First-principles data

| formula | space group | system | theory | electron affinity [eV] |
|---|---|---|---|---|
| (11-20) trigonal ordered Cd0.5Hg0.5S surface | P3m1 | 8.3 Å slab | HSE06@PBE | 4.30 |